* pristine W(110), surface W atom (bonded to 10 W, and to Si of the adsorbate; level with the adsorbate-free surface's top heavy atom) beside reacted SiMe2(NMe2)2 (split into C5H15N2Si (on W) and CH3 (on W)), coverage 0.88 per nm²: PBEsol ΔSCF on r2SCAN+rVV10 geometries (remark: its lab check passed, but had no case like this; other products may be lower) binding energy Eb of the tungsten 4f7/2 level with respect to the Fermi energy after calibration to one experimental line 30.96 eV, W 4f7/2 chemical shift referenced to the substrate's own W 4f7/2 line -0.43 eV
* W(110)/a-HfO2/W(110), W atom (bonded to 1 O at 2.29 Å, 10 W at 2.60 to 3.35 Å and 1 Hf at 2.73 Å; in the electrode's outer plane) in a stack: PBEsol ΔSCF on r2SCAN geometries (remark: atoms' shifts narrowly missed their lab check; one small model of the interface; the stack has a lower, rebuilt form) binding energy of the tungsten 4f7/2 core level from the Fermi energy, calibrated using one experimental line 30.88 eV, W 4f CLS vs. mean BE inside the electrode -0.25 eV, initial-state contribution to the W 4f core-level shift relative to the mean line inside the electrode -0.20 eV, final-state effect on the tungsten 4f binding energy relative to the average inside the electrode -0.05 eV